Compound & Space group & Case & Method & Remark & Result & measured \\
\hline
elemental iron & #139 & -3.6% biaxial strain in the (110) plane, other dimensions held & DFT (PBE) & - & average DOS within approximately ±0.4 eV of the Fermi level 1.261 states/eV per atom; maximum zone-centre phonon frequency ω$_{max}$ of the modelled cell 290.6 cm-1; maximum local spin moment 1.270 μB; E$_{strain}$ 39.09 meV/atom; direction-averaged in-plane stress σ$_{ip}$ (positive for tension) -17.53 GPa & unstrained Fe (fcc, Fm-3m): ordered moment = 0.7 μB (for Fe, metastable fcc phase) \\
Chevrel Mo$_{6}$LiS$_{8}$ & - & - & LDA (VWN) & doubtful & average DOS within approximately ±0.4 eV of the Fermi level 0.537 states/eV per atom & - \\